- PtSbAs (space group Pnma), face: (0 1 1), rich: As: r2SCAN meta-GGA surface energy of the most stable (011) termination in the As-rich limit 0.67 J m-2